Calculated properties

[DFT-HSE06] ordered ZrW0.5Mo0.5 (P4mm, tetragonal): density of states within about 0.2 eV of the Fermi level = 0.827 states/eV per atom
[DFT-HSE06] ScHf3Ti2 (P-62m, hexagonal): density of states within about 0.2 eV of the Fermi level = 0.504 states/eV per atom
[DFT (LDA)] VNi6Bi (P4/mmm, tetragonal), -3% biaxial strain in the (001) plane: density of states within about 0.2 eV of the Fermi level = 0.777 states/eV per atom, energy relative to the unstrained cell = 19.58 meV/atom, mean in-plane stress, positive in tension = -9.705 GPa
[LDA+SOC] RuIr2 (I4/mmm, tetragonal): density of states within about 0.2 eV of the Fermi level = 0.859 states/eV per atom, mean Fermi velocity = 5.969 10⁵ m/s
[r2SCAN+rVV10] Au2Si (Cmcm, orthorhombic): density of states within about 0.2 eV of the Fermi level = 0.197 states/eV per atom
[SG4] Zr3O (R-3c, rhombohedral): density of states within about 0.2 eV of the Fermi level = 0.429 states/eV per atom
[DFT-r2SCAN] ordered GaTe0.5S0.5 (R3m, rhombohedral): density of states within about 0.2 eV of the Fermi level = 0.221 states/eV per atom, mean Fermi velocity = 7.216 10⁵ m/s
[r2SCAN-L] Mo3AlGa2Sb3 (Fmm2, orthorhombic): density of states within about 0.2 eV of the Fermi level = 0.126 states/eV per atom